First-principles data

When Cl on C's site next to interstitial H in 4H-SiC (P63mc) (4H polytype, charge -1, spin 1/2, on the hexagonal site of C, about C1 symmetry, nucleus: Si with 4 C at 1.89 to 1.91 Å and 1 Si at 2.64 Å, 2.64 Å from the atom with the most spin) is calculated with r²SCAN on HSE06 geometries (remark: rough, as it's sensitive to the k-mesh; the isotropic part lacks core polarization), the Fermi-contact hyperfine coupling a for silicon-29 is 0.80 MHz and the b(²⁹Si) (A∥ = a + 2b) is -1.56 MHz.